First-principles data

## BaF<sub>2</sub> (110) (fluorite type)/Ag (111) interface
r2SCAN+rVV10 results
interfacial separation: 2.92 Å

## LaAlO<sub>3</sub> (10−14) (rhombohedral perovskite type)/Ir (001) interface
r2SCAN+rVV10 results
interfacial separation: 2.00 Å